Formula & System & Method & Remark & Result \\
\hline
hexagonal lanthana & silicon at the lanthanum position (Si$_\text{La}$), net spin 1 μB at charge 0 and 0 μB at charge -1, in a metastable form at charge -1 & HISS + one-dimensional multiphonon theory with HSE06 coupling & one charge is never the lowest (negative U); depends on the cell's size; from an extrapolated curve; such values missed their lab check badly, and real capture can be far faster & direct multiphonon electron capture cross-section at room temperature, charge state 0 3.3e-15 cm² \\
a shorted capacitor of polar (Pca21) Hf0.5Zr0.5O2 (111) between Ru(0001) electrodes & 6 cation planes thick, ordered alloy, hcp Ru strained to fit the film, abrupt single-domain model, polarization counted from cubic fluorite, with Zn in place of all the outermost cations and 1 O removed for each outermost cation at its top interface, polarized toward the top interface & RPBE on r2SCAN+rVV10 geometries & the same calculation in HSE06 missed its lab check & Φ$_{n}$ (P pointing away from the interface) 1.66 eV; conduction-band offset from the electrode Fermi level (P toward the interface) 2.38 eV; hole Schottky barrier height with polarization pointing away from the interface 2.47 eV; hole Schottky barrier height with polarization pointing toward the interface 1.75 eV \\
alpha-quartz SiO$_{2}$(0001) bearing 9.7 geminal silanol groups per square nanometer & C atom (in C2H6Al; bonded to 3 H and Al; one of 2 alike) of the adsorbed product of the step O-H* + AlMe3 → O-AlMe2* + CH4, coverage 0.70 per nm² & HSE06 ΔSCF on r2SCAN+rVV10 geometries & its lab check passed, but had no case like this; the product may have lower forms & binding energy E$_{b}$ of the carbon 1s level with respect to the vacuum level of the surface without adsorbates (calibrated to one measured line) 288.64 eV \\
RuAl/ZrO$_{2}$/RuAl capacitor (polar Pca2_1 (001) film, (110) electrodes, short-circuited) & 8 cation planes thick, CsCl-type RuAl strained to fit the film, abrupt single-domain model, polarization counted from cubic fluorite, polarized from bottom to top, with one O moved from the film's outermost layer into the electrode at the top interface, one per 80 Å², neutral cell, planes counted from the interface that the polarization points away from & r2SCAN+rVV10 & not checked against measurements & layer-resolved defect-induced band shift vs. E$_{F}$ (cation layer 7) -0.27 eV; layer-resolved defect-induced band shift vs. E$_{F}$ (cation layer 8) -0.20 eV \\
Hf substituting for one Sc atom at a depth of 4.8 Å in Sc-terminated ScSi(010) & axes c < a < b & r2SCAN+rVV10 on rescaled rev-vdW-DF2 geometries & the same calculation in rev-vdW-DF2 missed its lab check on pure metals; run without spin, though it may be magnetic & ΔE$_{sub}$ (Hf from Hf(s), Sc to Sc(s)) 0.16 eV \\
amorphous In-Ga-Zn-O (In:Ga:Zn = 2:1:2) & O atom (bonded to 1 In and 3 Zn at 1.95 to 2.23 Å), defect-free, quenched sample 5 & r²SCAN & such values missed their lab check; a learned potential made the glass & C_Q(¹⁷O) 2.92 MHz; electric field gradient asymmetry parameter 0.74 \\
AlN (wurtzite), Zn content 16.7% and Ti content 16.7% of cation sites & (0001) film at +3% biaxial strain, one quasi-random Al32Zn8Ti8N48 cell, lowest unconstrained path found for polarization reversal in 48 formula units & PBEsol & not checked against measurements & ΔE$_{sw}$ (switching barrier) 62.0 meV per formula unit \\
BaZrO$_{3}$ (perovskite, 8 f.u. cell, 2 Sn in place of Zr) & one quasi-random cell, stress-free, space group P4/mmm, pseudocubic axes a ≤ b ≤ c & PBEsol on r2SCAN+rVV10 geometries & not checked against measurements; its symmetry isn't settled & average Born effective charge of Ba along the a axis 2.76 e; average Z*$_{bb}$(Ba) 2.76 e; average Born effective charge of Ba along the c axis 2.75 e; average Born effective charge of Sn along the a axis 4.62 e; average Z*$_{bb}$(Sn) 4.62 e; average Born effective charge of Sn along the c axis 4.54 e \\
gaseous GeF4(OMe2) & name: (dimethyl ether)tetrafluorogermanium & G0W0@ωB97X-D3(BJ)//ωB97X-D3(BJ) & - & binding energy of occupied level 13, counted from the highest, with levels of like energy grouped 18.4 eV \\
dangling bond on a Si atom bound to one other Si and two O atoms in the vicinity of the SiO$_{2}$ interface on (110) Si$_{0.75}$Ge$_{0.25}$ pseudomorphic to Si & 1.4 Å into the amorphous SiO2 from interface 1, total charge 0, reaction: Si• + H2S → Si-SH + H & r²SCAN & one path at one site in one model; the bonds that change differ from those named; the released atom ends up bonded, not free; may include a change elsewhere in the stack; only H's modes are counted; not checked against measurements & ZPE(TS) − ZPE(initial state), H isotope -0.089 eV; zero-point energy of the transition state minus that of the reactant state, with deuterium -0.063 eV; ZPE(transition state) − ZPE(final state) for hydrogen -0.096 eV; zero-point energy correction to the reverse barrier for deuterium -0.068 eV; reaction ZPE change, products minus reactants, with ¹H 0.007 eV; ΔZPE of reaction for D 0.005 eV \\
bare monoclinic-phase ZrO$_{2}$ ($\bar{1}$11) substrate & Ta atom (in C12H29N3Ta; bonded to 3 N, and to O of the surface) of reacted Ta(NtBu)(NEt2)3 (split into C12H29N3Ta (on O and Zr) and C4H10N (on Zr)), coverage 0.56 per nm² & HSE06 ΔSCF on r2SCAN+rVV10 geometries & not checked against measurements; other products may be lower; less sure for a transition metal in a compound & core-level Ta 4f7/2 binding-energy shift (relative to Ta bonded to 4 N in gaseous Ta(NtBu)(NEt2)3) 1.23 eV \\
otherwise passivated Si(110):H surface & reaction SnH3* + H* → SnH2* + H2(g) (elimination from an adsorbed fragment; the group's H leaves with the other site's H) at two bonded surface atoms (Ge-SnH3 and Ge-H), 1.25 nm² cell & rev-vdW-DF2//r2SCAN+rVV10 & not checked against measurements & activation energy 1.27 eV \\
P21/c Hf$_{0.5}$Zr$_{0.5}$O$_{2}$ with 3.12% of the cations replaced by Sr and 6.25% by Ta & stress-free, one quasi-random Zr15Hf14Ta2SrO64 cell & HSE06 & not checked against measurements & calculated bandgap energy (counting any defect levels) 5.2 eV \\
the reaction Ni(Me-amd)* → Ni* + Me-amd* on Al-terminated Ni2Al3(10-11) & Me-amd: N,N'-dimethylacetamidinate & RPBE//rev-vdW-DF2 & - & transition-state energy relative to the adsorbed reactant 0.52 eV \\
amorphous In-Ga-Zn-O (In:Ga:Zn = 5:1:3) & O atom (bonded to 3 In and 1 Zn; 3.79 Å from the defect) at interstitial H (charge -1; as H on metal; nearest metals In at 1.8 Å, In at 2.0 Å, Zn at 2.5 Å, Zn at 2.7 Å and In at 2.9 Å) & LAK on r2SCAN geometries & such values missed their lab check; a learned potential made the glass; usually not the lowest form at this charge & C_Q(¹⁷O) 2.25 MHz \\
diamond (carbon) & sulfur–hydrogen defect pair (S$_\text{C}$–H$_\text{i}$), charge 0, spin 1/2, about Cs symmetry, nucleus: S with 1 H at 1.28 Å and 4 C at 1.71 to 1.78 Å, part of the defect and with the most spin & PBEsol on HSE06 geometries & the isotropic part lacks core polarization & ³³S hfcc a$_{iso}$ 73.3 MHz; ³³S axial hyperfine coupling constant b (where A∥ = a + 2b) 21.3 MHz \\
decomposition of adsorbed Al(CH$_{3}$)$_{3}$ to adsorbed Al(CH$_{3}$)$_{2}$ and adsorbed CH$_{3}$ on Rh(111) with 6.0 preadsorbed Cl atoms per nm² & 1.01 nm² cell & harmonic transition-state theory on optB88-vdW//rev-vdW-DF2 & the same calculation in rev-vdW-DF2 missed its lab check on clean surfaces' barriers; the layer rearranges into a higher form than its reference, and a lower one may exist; any barrier to entering the layer is left out; may be too fast, as any rise to the separated fragments isn't counted & log10(reaction probability per collision from the gas) at 300 °C, site blocking by the layer ignored 0.0 \\
SiH$_{4}$* → SiH$_{3}$* + H* on NiSi(111) (Ni/Si-terminated) with 1.9 nm⁻² of preadsorbed N,N'-dimethylacetamidinate & 1.54 nm² cell, Me-amd: N,N'-dimethylacetamidinate & rev-vdW-DF2 & the search may have missed a lower arrangement of the layer & Si-H bond length in the transition state (breaking bond) 2.05 Å; magnitude of the TS imaginary frequency with the slab atoms held fixed 480 1/cm; q$_{ads}$(TS), net Bader charge -0.14 e; change in forward activation energy on including zero-point energy -0.04 eV \\
first transition state of Si-O bond breaking in the wet etching of SiO$_{2}$ by aqueous HF$_{2}$⁻ (cluster model Si(OH)$_{2}$F-OSiH$_{3}$) & no further explicit waters, etchant at 1 mol/L, associative path; at this point: Si-F forms & ωB97M-V/SMD//B3LYP-D4 & - & Si–O(leaving group) Wiberg bond index 0.72; charge of the central Si in Knizia's intrinsic atomic orbital scheme 1.98 e; q$_{IAO}$(leaving O) -1.02 e; WBI(Si–F, forming) 0.17 \\
B on Cu's site in amorphous Cu50Zr50 & mean over sites & RPBE on r2SCAN geometries & not checked against measurements; a learned potential made the glass; only 2 sites gave a value; sites were chosen for an easy hop of the host's atom & hopping barrier to a neighbouring vacant Cu site 1.15 eV \\
hydroxylated wurtzite ZnO(0001) (5.6 bridging OH/nm²) & surface O atom (bonded to Zn, and to Cl of the adsorbate; accepting an H bond from O; 0.7 Å above the adsorbate-free surface's top heavy atom) beside reacted Cl2 (split into Cl (on Zn) and Cl (on O and Zn)), coverage 0.92 per nm² & PBEsol ΔSCF on r2SCAN+rVV10 geometries & its lab check passed, but had no case like this; the slab has an unscreened polarization field; the slab's own field lowers the top's lines by roughly 0.2 eV against the substrate's; other products may be lower; less sure, as electrons probably drifted into a level that the hole pulls down & binding energy E$_{b}$ of the oxygen 1s level with respect to the vacuum level of the surface without adsorbates (calibrated to one measured line) 534.63 eV; O 1s core-level shift with respect to the substrate line 1.11 eV \\
C-type yttria & silicon–oxygen defect pair (Si$_\text{Y}$–O$_\text{i}$), in its lowest form at each charge & r²SCAN & not checked against measurements & lowest of the three principal elastic dipole components, charge +1, Fermi level pinned to the VBM (positive = lattice dilation) -7.2 eV; intermediate principal value of the force dipole tensor (elastic dipole, positive for dilation of the crystal) in the +1 charge state, E$_{F}$ at the valence band top -3.4 eV; maximum eigenvalue of the elastic dipole tensor P$_{ij}$ for q = +1 and E$_{F}$ = E$_{VBM}$ (positive = expansive) 0.5 eV \\
MoO$_{2}$I* → MoOI* + O* on the Si-terminated Mo$_{5}$Si$_{3}$(110) surface & - & rev-vdW-DF2 & this method puts whole depositions too far uphill & energy of reaction with all species adsorbed separately -0.43 eV \\
fluorinated α-Al2O3(0001), with 10.2 F per nm² & ligand transfer F* + AlCl2(CH3) → Cl* + AlFCl(CH3), which hands Cl to a top Al atom (originally bonded to 2 O and 2 F), 1.37 nm² cell & transition-state theory on ωB97M-V//r2SCAN+rVV10 & r2SCAN+rVV10 missed its lab check on barriers; a higher saddle may lie on the way; a lower path may exist; the products lie above the transition state; the starting site has a lower form & common logarithm of the elementary-step rate constant in s⁻¹ at 150 °C, referenced to the adsorbed state 5.4; common logarithm of the elementary-step rate constant in s⁻¹ at 250 °C, referenced to the adsorbed state 6.8; common logarithm of the elementary-step rate constant in s⁻¹ at 350 °C, referenced to the adsorbed state 7.7 \\